DFT results

1. PtB (space group P-3m1), (10-10) surface, ending in PtB over PtB: DFT-r2SCAN workfunction 5.45 eV
2. BaZn2Si2O7 (space group Cmcm), Li on Zn's site: r²SCAN with HSE06 band edges (remark: further charges may be stable) (0/-1) acceptor level above the valence band 1.45 eV, (0/-1) acceptor level below the conduction band 3.82 eV
3. monoclinic BaSrCa2Se4 (space group P2/m, No. 10), (1 1 1) surface plane, outermost layer BaSrCa2Se4, subsurface BaSrCa2Se4: r²SCAN+rVV10 E_surf 0.49 J m-2
4. rhombohedral CdGaSbS (space group R3m, No. 160), substitutional praseodymium impurity at the cadmium site: r²SCAN+rVV10 with HSE06 band edges (remark: 4f levels left out) (+1/0) donor level above the valence band 0.90 eV, (+1/0) donor level below the conduction band 0.01 eV
5. monoclinic BaGeSiS4 (space group P21/m, No. 11), substitutional aluminum impurity at the silicon site: r²SCAN+rVV10 with HSE06 band edges (0/-1) acceptor level above the valence band 0.91 eV, (0/-1) acceptor level below the conduction band 2.49 eV
6. Bi2CuSbO6 (space group P21/c), self-trapped hole: DFT-r2SCAN polaron stabilization energy 0.51 eV, energy level above the valence band maximum 1.08 eV, strain energy of the distorted lattice 0.57 eV, activation energy for hopping 0.16 eV
7. orthorhombic SrIrIn6 (space group Pmma, No. 51), (0 0 1) surface plane, outermost layer In, subsurface 2 In: DFT-r2SCAN workfunction 4.25 eV
8. CdCN2 (space group R-3m): DFT-r2SCAN ΔE_hull 0.0 meV per atom, crystal binding energy relative to isolated atoms 4.59 eV per atom, density 4.79 g/cc
9. Ba3Si4 (space group P42/mnm), (100) surface, ending in half a plane of Ba over Si, from the bulk band edges: DFT-HSE06 (remark: The ionisation energy lies outside the usual range, so it may be wrong) electron affinity (EA) 1.54 eV
10. TmPO4 (space group I41/amd), (101) surface, ending in Tm over 2 O: DFT-r2SCAN Δz of surface Tm (positive away from the slab center) -0.30 Å
11. cubic potassium hexabromoplatinate(IV), (1 1 0) surface plane, outermost layer 2 Br, subsurface K2PtBr2, from the bulk band edges: DFT-HSE06 ionization energy 7.34 eV
12. δ-AuSn (space group P63/mmc, No. 194), dilute limit of Ag doping: DFT-r2SCAN (remark: it replaces Sn; with a chemical potential of -0.26 eV for the replaced atom) enthalpy of solution from the pure element 0.04 eV
13. orthorhombic Ga4SnO7 (space group Pmn21, No. 31), substitutional chromium impurity at the gallium site, 4b (0.24, 0.68, 0.02): DFT-HSE06 (remark: further charges may be stable) (+1/0) donor level above the valence band 1.27 eV, (+1/0) donor level below the conduction band 2.63 eV, (0/-1) acceptor level above the valence band 3.62 eV, (0/-1) acceptor level below the conduction band 0.28 eV
14. monoclinic HZO (space group Pc, No. 7), substitutional tantalum impurity at the hafnium site adjacent to a substitutional gallium impurity at the hafnium site, compositionally ordered alloy: DFT-r2SCAN (+1/0) donor level above the valence band 0.10 eV, (0/-1) acceptor level above the valence band 4.20 eV, (-1/-2) double acceptor level above the valence band 4.23 eV
15. tetragonal AgBSe2 (space group I-42d, No. 122), hydrogen interstitial: r²SCAN with HSE06 band edges (+1/-1) transition level above the valence band 0.67 eV, (+1/-1) transition level below the conduction band 1.95 eV
16. orthorhombic Cu2ZnSiSe2S2 (space group Fmm2, No. 42), (0 1 0) surface plane, outermost layer half a layer of Cu, subsurface Se: DFT-r2SCAN mean tensile surface stress (τ_11 + τ_22)/2 0.4 N/m
17. monoclinic SrTeSe2 (space group Pm, No. 6), tellurium vacancy defect, 1b (0.33 0.5 0.87), allowed μ_i giving the lowest defect E_form: r²SCAN+rVV10 with HSE06 band edges (remark: further charges may be stable) energy of defect formation with the Fermi level at the gap centre 0.90 eV
18. monoclinic KBiO2 (space group C2/c, No. 15), (1 1 -1) surface plane, outermost layer K, subsurface O, from the bulk band edges: DFT-r2SCAN ionization energy 3.62 eV
19. tetragonal Ca5Pd2Au (space group I4/mcm, No. 140), (1 0 1) surface plane, outermost layer half a layer of Ca, subsurface Ca and Pd: DFT-r2SCAN workfunction 2.72 eV
20. orthorhombic Ca4MgSi2N6 (space group Fddd, No. 70), substitutional phosphorus impurity at the silicon site, under the most favorable growth conditions for the defect: r²SCAN with HSE06 band edges (remark: further charges may be stable) energy of defect formation with the Fermi level at the gap centre 0.33 eV
21. SnO2 (space group P42/mnm), Ca migration by the interstitial mechanism, rutile, charge +2: DFT-HSE06 ΔE_m ([0 0 1] direction) 0.23 eV
22. cubic ZnBe3Se4 (space group P-43m, No. 215), neutral beryllium vacancy defect, at the Be-rich extreme: DFT-r2SCAN unrelaxed E_form 3.94 eV
23. orthorhombic Zr3WN6 (space group Cmc21, No. 36), (0 1 0) surface plane, outermost layer 2 N, subsurface N, from the bulk band edges: DFT-HSE06 ionization energy 6.71 eV
24. triclinic KCdGeAs2 (space group P-1, No. 2), (0 1 0) surface plane, outermost layer Cd, subsurface 2 As: r²SCAN+rVV10 Δz of surface Cd (positive away from the slab center) -0.09 Å